Computed values

compound & case & functional & remark & C_Q (e²qQ/h) of ¹¹⁵In [MHz] \\
\hline
underdense amorphous InGaZnO4 of density 5.24 g/cm³ & In atom (bonded to 5 O; 3.84 Å from the defect) at an O vacancy holding one H (charge -1; as H on metal; the missing O was bonded to 1 In, 1 Ga and 1 Zn; nearest metals Zn at 1.5 Å, Ga at 1.9 Å, In at 2.2 Å, Zn at 2.7 Å and In at 3.1 Å) & HSE06 on r2SCAN geometries & such values missed their lab check, which had only other elements; a learned potential made the glass; metals trap two of the electrons, and in HSE06 such forms are almost never as stable as charge +1 & 267 \\
amorphous oxide with a metal composition of In:Ga:Zn = 3:2:1 & In atom (bonded to 5 O; 3.95 Å from the defect) at interstitial H (charge -1; as a hydroxyl; nearest metals Zn at 2.6 Å, Ga at 2.6 Å, In at 2.8 Å, Ga at 2.9 Å and Zn at 3.3 Å) & HSE06 on r2SCAN geometries & such values missed their lab check, which had only other elements; a learned potential made the glass; metals trap two of the electrons, and in HSE06 such forms are almost never as stable as charge +1; includes a lasting rearrangement of the glass & 229 \\